| crystal | symmetry | functional | result |
|---|---|---|---|
| C9H8S3 | #19 | r2SCAN+rVV10 | C 2p electron count per atom (filled states) 3.1; H 1s electron count per atom (filled states) 0.7; mean energy of the filled hydrogen 1s states measured from the valence band edge -5.67 eV; S 3p electron count per atom (filled states) 4.1; mean energy of the filled sulfur 3p states measured from the valence band edge -2.66 eV |
| NiGe | #191 | DFT (r2SCAN) | reflectance dip wavelength 400 nm; reflectance at the dip minimum 33 % |
| Ru3MoV4 | #47 | DFT (r2SCAN) | R at λ = 450 nm 63 %; R at λ = 550 nm 61 %; R at λ = 633 nm 62 %; R at λ = 650 nm 63 % |
| PuKRb2Cl6 | #14 | r2SCAN+U | net magnetic moment μ 0.5 Bohr magnetons per atom |
| Ba3Pd2Zn2 | Immm | DFT (r2SCAN) | modulus of elasticity in shear 12.3 GPa; Young's modulus 32.3 GPa; Poisson ratio 0.31; ρ 5.96 g/cm3; bulk modulus −V(∂P/∂V) 27.3 GPa; elastic anisotropy (universal index) 0.66 |
| InAuPtRh | #47 | DFT (r2SCAN) | compression modulus 187 GPa |
| GaZn | #12 | DFT (r2SCAN) | unscreened plasma energy of the conduction electrons 9.04 eV; smallest principal Drude plasma energy ħω_p 8.25 eV; lowest-energy plasmon 13.44 eV; −Re(ε)/Im(ε) at a wavelength of 633 nm 0.74; solar absorptance αs (opaque) 17 %; daylight transmittance of a 10 nm film 8 % |
| SnVMg14 | #38 | DFT (r2SCAN) | maximum local spin magnetic moment μ_spin within a sphere 3.00 Bohr magnetons |
| Zn2Rh7Sr3 | #166 | DFT (r2SCAN) | C_abs/V of a small sphere in water (400–700 nm) 18 μm²/μm³; C_abs/V of a small sphere in water (700–1350 nm) 3.6 μm²/μm³ |
| RaPt2S4 | P21/m | DFT (r2SCAN) | effective electron mass at 3° to the a* axis 0.51 m_0; electron effective mass along a direction 3° from [001] 1.7 m_0; electron effective mass along b 4.2 m_0 |
| La2OSe2 | P21/c | DFT (r2SCAN) | effective hole mass along a direction tilted 3° from the c axis 0.53 m_0; hole effective mass along the b axis 3.5 m_0; mh* (3° from a*) 9.7 m_0 |
| NpAu2Rb2Te4 | #12 | hybrid DFT (HSE06) | theoretical bandgap energy 0.0 eV |
| Co2TbGe2 | #139 | DFT (r2SCAN) | μ_net without 4f moments 0.00 μB per formula unit |
| Ni2MgLa | #62 | DFT (r2SCAN) | resistivity × MFP, worst axis 25.2 ×10⁻¹⁶ Ω m² |
| AgCu2La3 | #164 | DFT (r2SCAN) | cell volume per atom 26 Å³/atom |
| Au9Hf | #12 | DFT (r2SCAN) | single-crystal elastic constant C44 33.6 GPa; single-crystal elastic constant C55 23.7 GPa; single-crystal elastic constant C66 49.7 GPa; single-crystal elastic constant C15 -1.8 GPa; single-crystal elastic constant C25 0.4 GPa; single-crystal elastic constant C35 12.6 GPa |
| Ru5WSi4 | #123 | DFT (r2SCAN) | resistivity × MFP, worst axis 31.5 ×10⁻¹⁶ Ω m² |
| Sn3AlCa4 | #140 | DFT (r2SCAN) | single-crystal elastic constant C11 72.7 GPa; single-crystal elastic constant C12 35.5 GPa; single-crystal elastic constant C13 21.7 GPa; single-crystal elastic constant C33 73.7 GPa; single-crystal elastic constant C44 18.5 GPa; single-crystal elastic constant C66 39.5 GPa |
| InZnTlSe3 | #11 | r2SCAN+rVV10 | principal component of the electric field gradient at the indium site 5.93 ×10²¹ V/m²; EFG asymmetry parameter η at the In site 0.23; magnitude of the In quadrupole coupling constant 111 MHz; highest pure quadrupole resonance frequency of indium 18.4 MHz |
| PdLa2Sr | #63 | DFT (r2SCAN) | resistivity × MFP, worst axis 42.5 ×10⁻¹⁶ Ω m²; charge-current spin polarization Pj 12 % |
| TaIn2RbCl8 | #10 | hybrid DFT (HSE06) | theoretical bandgap energy 1.5 eV |
| HfAgRbS3 | #11 | DFT (r2SCAN) | ΔE_hull 0.0 meV per atom; cohesive energy per atom 4.52 eV per atom; ρ 5.26 g/cm3; formation energy E_f calculated with spin–orbit coupling (SOC) -1.375 eV per atom |
| Ti3NiIr2GaAl2 | Amm2 | DFT (r2SCAN) | theoretical band gap in the presence of spin-orbit coupling 0.00 eV |
| Ba8As5H | I-4 | hybrid DFT (HSE06) | theoretical bandgap energy 1.8 eV |